First-principles data

formula, space group, system, method, remark, result
monoclinic Ag5In2F12, No. 12, -, r2SCAN, -, formation enthalpy -1.8 eV/atom
Ag2CrO2, P-3m1, -, r2SCAN, -, magnetisation μ_0M 0.49 T; spin polarization P at the Fermi energy 84 %
LiYCu2P2, P-3m1, electrons, r2SCAN+SOC, "The undoped crystal's own electrons and holes change the coefficient by 10 μV/K or more up to 10²⁰ per cm³ at 300 K, up to 10²¹ at 600 K and up to 10²¹ at 900 K, and the second set's often at heavier doping and lower temperature too. Those values hang on the overlap, and on giving electrons and holes the same relaxation time. r2SCAN can close a real gap. HSE06 gives these bands no gap", thermopower at 300 K for a doping level of 1e+18 cm⁻³ -8 μV/K; thermopower at 300 K for a doping level of 1e+19 cm⁻³ -8 μV/K; thermopower at 300 K for a doping level of 1e+20 cm⁻³ -9 μV/K; thermopower at 300 K for a doping level of 1e+21 cm⁻³ -12 μV/K
orthorhombic SrCaZnP2, No. 36, -, r2SCAN, -, mean phonon frequency ⟨ω⟩ for Sr atoms 119 cm^-1; mean phonon frequency ⟨ω⟩ for Ca atoms 165 cm^-1; mean phonon frequency ⟨ω⟩ for Zn atoms 141 cm^-1; mean phonon frequency ⟨ω⟩ for P atoms 234 cm^-1